Calculated properties

formula  system  theory  shortest Ru-Rh distance [Å]  Bader charge of the Ru solute [e]  expansion normal to the boundary, relative to the clean one [Å]
Ru at the grain boundary of a Σ7 (321)[$\bar{1}$11] symmetric tilt bicrystal of fcc Rh  substituting for Rh, 1.23 solute atoms per nm²  r2SCAN meta-GGA  2.46  0.24  0.00